HSE06 hybrid DFT run on Ca₂WO₅ (No. 5) finished: lattice constant a = 10.64 Å, lattice constant b = 4.238 Å, lattice constant c = 6.484 Å, density = 4.728 g/cm³, mean distance to the nearest neighbour = 1.952 Å, β of the conventional cell = 124.3 °
r2SCAN meta-GGA run on Mg₂CdO₃(010) surface (No. 9), 10.1 Å thick finished: ionization potential = 5.65 eV
HSE06 hybrid DFT run on NbTe4 (C2/c), In substituting for Nb, 1 in 6 finished: calculated gap between filled and empty levels = 0.000 eV
vdW-DF-cx run on ZrTi2V2N5 (I4/mmm), (110) surface, 6.4 Å film finished: work function = 2.94 eV
DFT (PBEsol) run on NbFeP(010) surface (No. 62), 7.1 Å thick finished: mean distance to the nearest neighbour = 2.324 Å, distance between the film's outermost nuclei = 5.493 Å, shortest distance between two atoms = 2.206 Å
OFR2 run on ordered Mo₀.₇₅W₀.₂₅Te₂ (No. 6) (remark: doubtful: it includes the strain energy of another functional's geometry) finished: energy of mixing from MoTe2 and WTe2 in the P21/m structure = -0.069 meV/atom
DFT-LDA run on GaAlTe₃ (No. 9) finished: mean electron mass = 0.21 electron masses
r2SCAN+rVV10 run on Mn6Ge2P (P-62m), (10-10) surface, 16.4 Å film finished: density of states within about 0.2 eV of the Fermi level = 0.334 states/eV per atom, spin polarisation near the Fermi level = -22.03 %, largest spin moment on one atom = 3.749 μB
r2SCAN meta-GGA run on MgY₃Pd₂CuAl₂ (No. 38), neutral Mg_Al, 36 atoms per supercell finished: mean outward shift of the defect site's first shell of neighbours = 0.055 Å, largest shift of a host atom = 0.092 Å
r2SCAN meta-GGA run on Ba₂NiCu(112̄0) surface (No. 160), 8.6 Å thick finished: density of states within about 0.2 eV of the Fermi level = 0.813 states/eV per atom
DFT (PBEsol) run on inverse Heusler Fe₂CoGe finished: density of states within about 0.4 eV of the Fermi level = 0.648 states/eV per atom, spin polarisation near the Fermi level = -3.07 %, shear modulus (Hill average) = 86.08 GPa, Young's modulus (Hill average) = 229.1 GPa, elastic constant C11 = 283.7 GPa, elastic constant C12 = 197.0 GPa
HSE06 hybrid DFT run on C14 Laves phase TaV₂(101̄0) surface, 8.7 Å thick finished: calculated band gap = 0.00 eV [experiment: bulk TaV2 (C14, P63/mmc): band gap = 0 eV (a metal, no gap)]
GW (G₀W₀@PBEsol) run on Ba₂AuSb(110) surface (No. 225), 5.7 Å thick finished: calculated smallest direct gap = 1.676 eV
optB88-vdW run on Hf₂VPtSe₆Te₂ (No. 6) finished: density of states within about 0.4 eV of the Fermi level = 0.402 states/eV per atom, spin polarisation near the Fermi level = 56.81 %, largest spin moment on one atom = 1.512 μB
r2SCAN+rVV10 run on Sn2PtS2Se4 (P3m1), neutral Se vacancy (site 3 of 4), 63-atom cell finished: calculated widest gap near the Fermi level = 0.244 eV, calculated gap between filled and empty levels = 0.244 eV
r2SCAN meta-GGA run on Bi₂SSe₂(001) surface (No. 62), 11.2 Å thick finished: surface energy = 0.24 J/m²
DFT-LDA run on ordered Hf₀.₅Zr₀.₂₅Ti₀.₂₅Se₂ (No. 12), 2D form, number of layers: 2 finished: ionization potential = 5.60 eV
DFT (PBEsol) run on Mg2Sc3Pd3 (P63/mcm), neutral Pd-on-Mg antisite, 32-atom cell, from the pure elements finished: defect formation energy = -0.48 eV
PBEsol+D3(BJ) run on tin(IV) sulfide (No. 166) finished: calculated band gap = 1.46 eV [experiment: SnS2 (P-3m1): band gap = 2.2 eV (n-type)]
HSE06 hybrid DFT run on ordered In₀.₅Ga₀.₅AlO₃(100) surface (No. 15), 8.0 Å thick finished: ionization potential = 8.41 eV
SevenNet-l3i5 (machine-learned potential) run on inverse perovskite Ba3PbO (Pm-3m), Sb substituting for Pb, 1 in 7 finished: substitution energy = -0.92 eV
HISS+SOC run on Ba₄GeBr₄(110) surface (No. 12), 13.5 Å thick finished: ionization potential = 2.96 eV
MACE-MPA-0 (machine-learned potential) run on vanadium dioxide(R), (101) surface, 4.8 Å thick finished: surface energy = 0.87 J/m²
AM05 run on Ni₂CuAl (No. 119), Co_Ni (site 1 of 2), 1 out of 16 (remark: doubtful: it includes the strain energy of another functional's geometry) finished: substitution energy = 0.48 eV